1. interstitial O in the Si4O5N2/Si(001) interface region, 0.5 Å into the amorphous Si4O5N2 from interface 2, bonded to 2 Si at charge 0, Fermi level at the VBM of Si, against O2 molecules: HISS (remark: one site in one model; the defect moves or rebonds away from this site; not checked against measurements) formation energy (charge 0) -4.24 eV
2. amorphous In-Ga-Zn oxide (In:Ga:Zn = 3:2:1), In atom (bonded to 5 O; 3.47 Å from the defect) at interstitial H (charge -1; as H on metal; nearest metals In at 1.9 Å, In at 1.9 Å, Zn at 2.7 Å, In at 3.2 Å and In at 3.3 Å): DFT-r2SCAN (remark: such values missed their lab check, which had only other elements; a learned potential made the glass; usually not the lowest form at this charge) quadrupole coupling C_Q of ¹¹⁵In -314 MHz, field-gradient asymmetry η 0.20